Calculated properties

(111) face of bare iridium, ordered monolayer of the thiol C10H5F17S (R-SH → RS* + ½ H2, R = 1H,1H,2H,2H-perfluorodecyl), 3.14 molecules per square nanometre, with 2 in the computational cell by rev-vdW-DF2 (remark: not checked against measurements) => work function of the uncoated surface 5.79 eV
(110) face of bare copper, ordered monolayer of the phosphonic acid C6H7O3P (R-PO(OH)2 → RPO3H* + ½ H2, R = phenyl), 3.72 molecules per square nanometre, with 1 in the computational cell by rev-vdW-DF2 (remark: not checked against measurements) => work function of the uncoated surface 4.73 eV